DFT results

| crystal | space group | system | theory | remark | result |
|---|---|---|---|---|---|
| Ga₃PTe₃ | Cm | p-type transport | HSE06+SOC | - | thermopower at 600 K for a doping level of 1e+18 cm⁻³ 228 uV/K; thermopower at 600 K for a doping level of 1e+19 cm⁻³ 356 uV/K; thermopower at 600 K for a doping level of 1e+20 cm⁻³ 183 uV/K; thermopower at 600 K for a doping level of 1e+21 cm⁻³ 45 uV/K |
| HgMoO4 | C2/c | holes | HSE06+SOC | - | thermopower at 600 K for a doping level of 1e+18 cm⁻³ 711 uV/K; thermopower at 600 K for a doping level of 1e+19 cm⁻³ 513 uV/K; thermopower at 600 K for a doping level of 1e+20 cm⁻³ 317 uV/K; thermopower at 600 K for a doping level of 1e+21 cm⁻³ 141 uV/K |
| tetragonal AuBr₃Cs perovskite | - | CB electrons | r²SCAN+SOC | The undoped crystal's own electrons and holes change the coefficient by 10 μV/K or more up to 10¹⁹ per cm³ at 600 K and up to 10¹⁹ at 900 K, and the second set's often at heavier doping and lower temperature too. Those values hang on the gap, and on giving electrons and holes the same relaxation time. r2SCAN usually makes a gap too narrow. HSE06 gives these bands a gap of 0.72 eV | thermopower at 600 K for a doping level of 1e+18 cm⁻³ -163 uV/K; thermopower at 600 K for a doping level of 1e+19 cm⁻³ -340 uV/K; thermopower at 600 K for a doping level of 1e+20 cm⁻³ -166 uV/K; thermopower at 600 K for a doping level of 1e+21 cm⁻³ -35 uV/K |
| anti-Ruddlesden-Popper Ca₄OSb₂ | - | CB electrons | r²SCAN+SOC | - | thermopower at 600 K for a doping level of 1e+18 cm⁻³ -441 uV/K; thermopower at 600 K for a doping level of 1e+19 cm⁻³ -248 uV/K; thermopower at 600 K for a doping level of 1e+20 cm⁻³ -97 uV/K |
| BaMg5Si3 | Cmcm | electrons | HSE06+SOC | - | thermopower at 600 K for a doping level of 1e+18 cm⁻³ -2 uV/K; thermopower at 600 K for a doping level of 1e+19 cm⁻³ -47 uV/K; thermopower at 600 K for a doping level of 1e+20 cm⁻³ -154 uV/K; thermopower at 600 K for a doping level of 1e+21 cm⁻³ -52 uV/K |
| OSn | Cmce | CB electrons | r²SCAN+SOC | - | thermopower at 600 K for a doping level of 1e+18 cm⁻³ -575 uV/K; thermopower at 600 K for a doping level of 1e+19 cm⁻³ -378 uV/K; thermopower at 600 K for a doping level of 1e+20 cm⁻³ -191 uV/K; thermopower at 600 K for a doping level of 1e+21 cm⁻³ -66 uV/K |
| hexagonal OZr | - | p-type transport | HSE06+SOC | - | thermopower at 600 K for a doping level of 1e+18 cm⁻³ -21 uV/K; thermopower at 600 K for a doping level of 1e+19 cm⁻³ -10 uV/K; thermopower at 600 K for a doping level of 1e+20 cm⁻³ 71 uV/K; thermopower at 600 K for a doping level of 1e+21 cm⁻³ 55 uV/K |
| C6H4BaN2O5 | P-1 | electrons | r²SCAN+SOC | The electrons are so heavy that they may hop rather than move in bands, which the calculation assumes | thermopower at 600 K for a doping level of 1e+18 cm⁻³ -767 uV/K; thermopower at 600 K for a doping level of 1e+19 cm⁻³ -569 uV/K; thermopower at 600 K for a doping level of 1e+20 cm⁻³ -370 uV/K; thermopower at 600 K for a doping level of 1e+21 cm⁻³ -172 uV/K |